Calculated properties

formula & symmetry & case & functional & remark & result \\
\hline
LiHfIrGe & F-43m & - & GGA-PBEsol & - & heat of formation -0.77 eV atom⁻¹ \\
Cs₂FeF₅ & #123 & - & PET-OMat-S (machine-learned potential) & - & Debye temperature from elastic constants 202.6 K \\
MgSn₂Br₆ & #12 & - & r2SCAN+rVV10 & - & crystal density 4.464 g/cc; average nearest-neighbor distance 2.742 Å; lattice parameter a 16.89 Å; cell parameter along the b axis 4.070 Å; lattice parameter c 8.025 Å; β (conventional cell) 91.68 deg \\
AlB3N3P & P-6m2 & - & r2SCAN+rVV10 & - & electron band mass 0.31 mₑ \\
Ag₂CdGeSe₃Te & #8 & - & PBEsol+D3 & doubtful: it includes the strain energy of another functional's geometry & heat of formation -0.17 eV atom⁻¹ \\
HfFeMg₄ & #216 & - & GGA-PBEsol & not the ground state & crystal density 4.740 g/cc; average nearest-neighbor distance 2.892 Å; lattice parameter a 7.745 Å; average distance from the Mg site to its 6 nearest neighbors 2.738 Å \\
CrV₂MoO₆ & #146 & (0001) plane strained biaxially by -2.4%, remaining dimensions unchanged & MS0 & doubtful & magnetic moment 0.01 μB per atom \\
VRu₅ & #65 & - & GGA-PBEsol & - & mean density of states in a window of roughly ±0.2 eV centred on EF 1.107 states/eV per atom \\
TiGa₂ & #65 & - & DFT-LDA & - & mean density of states in a window of roughly ±0.2 eV centred on EF 0.409 states/eV per atom \\
CsVSb & #129 & - & r2SCAN+rVV10 & - & mean density of states in a window of roughly ±0.2 eV centred on EF 0.755 states/eV per atom; largest atomic spin magnetic moment 1.688 μ_B \\
HgMn₃S₂Te₂ & #160 & - & MACE-MPA-0 (machine-learned potential) & - & elastic constant C44 11.81 GPa; Poisson's ratio (Voigt–Reuss–Hill average) 0.318; longitudinal sound velocity vl (polycrystalline) 3.314 km s⁻¹; polycrystalline shear wave velocity 1.711 km s⁻¹; Debye temperature from elastic constants 186.9 K \\
LuCuO₂ & #166 & - & r²SCAN & doubtful & directionally averaged hole effective mass (harmonic mean) 2.253 mₑ \\